low-density a-InGaZnO4 model with ρ = 5.24 g·cm⁻³, In atom (bonded to 4 O; to 5 O without the defect; 2.39 Å from the defect) at an O vacancy (charge +2; the missing O was bonded to 3 In and 1 Zn; nearest metals In at 2.4 Å, In at 2.6 Å, Zn at 2.8 Å, In at 3.2 Å and Zn at 3.3 Å)
functional: LAK on r2SCAN geometries
remark: such values missed their lab check, which had only other elements; a learned potential made the glass; includes a lasting rearrangement of the glass
C_Q (e²qQ/h) of ¹¹⁵In: -262 MHz